Computed values

Task: estimate the r2SCAN+rVV10 shifted to the HSE06 gap result for PuCl2F2 in Cmmm.
Answer: absorption threshold for vertical transitions at α = 1 μm⁻¹ 3.14 eV, computed onset–gap separation (E_onset − E_gap) 0.17 eV, absorption threshold for vertical transitions at α = 10 μm⁻¹ 4.43 eV, α at 589 nm (direct transitions only) 0.00 per μm and ideal solar cell efficiency η (thickness L = 0.5 μm, direct absorption) 2.8 %

Task: estimate the r2SCAN+rVV10 shifted to the HSE06 gap result for orthorhombic InRb3I4 in Cmmm, no. 65.
Answer: absorption threshold for vertical transitions at α = 1 μm⁻¹ 3.72 eV, computed onset–gap separation (E_onset − E_gap) 0.04 eV, absorption threshold for vertical transitions at α = 10 μm⁻¹ 4.13 eV, α at 589 nm (direct transitions only) 0.00 per μm and ideal solar cell efficiency η (thickness L = 0.5 μm, direct absorption) 0.5 %

Q: What does r2SCAN+rVV10 shifted to the HSE06 gap give for orthorhombic BeK2Te2 in Ibam, no. 72?
A: The absorption threshold for vertical transitions at α = 1 μm⁻¹ is 3.52 eV, the computed onset–gap separation (E_onset − E_gap) is 0.19 eV, the absorption threshold for vertical transitions at α = 10 μm⁻¹ is 4.02 eV, the α at 589 nm (direct transitions only) is 0.00 per μm and the ideal solar cell efficiency η (thickness L = 0.5 μm, direct absorption) is 1.1 %.

Q: What does r2SCAN shifted to the HSE06 gap give for rhombohedral NaH3F4 in R-3c, no. 167?
A: The absorption threshold for vertical transitions at α = 1 μm⁻¹ is 10.01 eV, the computed onset–gap separation (E_onset − E_gap) is 0.40 eV, the absorption threshold for vertical transitions at α = 10 μm⁻¹ is 10.51 eV, the α at 589 nm (direct transitions only) is 0.00 per μm and the ideal solar cell efficiency η (thickness L = 0.5 μm, direct absorption) is 0.0 %.

Task: estimate the r2SCAN+rVV10 shifted to the HSE06 gap result for BaSe2S in Cc.
Answer: absorption threshold for vertical transitions at α = 1 μm⁻¹ 2.96 eV, computed onset–gap separation (E_onset − E_gap) 0.40 eV, absorption threshold for vertical transitions at α = 10 μm⁻¹ 3.24 eV, α at 589 nm (direct transitions only) 0.00 per μm and ideal solar cell efficiency η (thickness L = 0.5 μm, direct absorption) 4.3 %

Task: estimate the r2SCAN+U shifted to the HSE06 gap result for monoclinic CrLi2P2O7 in P21, no. 4.
Answer: absorption threshold for vertical transitions at α = 1 μm⁻¹ 4.61 eV, computed onset–gap separation (E_onset − E_gap) 0.21 eV, absorption threshold for vertical transitions at α = 10 μm⁻¹ 7.92 eV, α at 589 nm (direct transitions only) 0.00 per μm and ideal solar cell efficiency η (thickness L = 0.5 μm, direct absorption) 0.0 %

Task: estimate the r2SCAN+rVV10 shifted to the HSE06 gap result for orthorhombic C6H8MnO4S2 in P21212, no. 18.
Answer: absorption threshold for vertical transitions at α = 1 μm⁻¹ 5.08 eV, computed onset–gap separation (E_onset − E_gap) 0.20 eV, absorption threshold for vertical transitions at α = 10 μm⁻¹ 6.51 eV, α at 589 nm (direct transitions only) 0.00 per μm and ideal solar cell efficiency η (thickness L = 0.5 μm, direct absorption) 0.0 %

Q: What does r2SCAN+U shifted to the HSE06 gap give for tetragonal manganese(II) metasilicate in I41/a, no. 88?
A: The absorption threshold for vertical transitions at α = 1 μm⁻¹ is 4.96 eV, the computed onset–gap separation (E_onset − E_gap) is 0.81 eV, the absorption threshold for vertical transitions at α = 10 μm⁻¹ is 6.78 eV, the α at 589 nm (direct transitions only) is 0.00 per μm and the ideal solar cell efficiency η (thickness L = 0.5 μm, direct absorption) is 0.0 %.